Calculations on NiAs-type beryllium telluride with HSE03 yield a calculated band gap of 0.00 eV. In experiments on BeTe (zinc blende, F-43m), the band gap is 2.8 eV (300 K, indirect, optical reflection).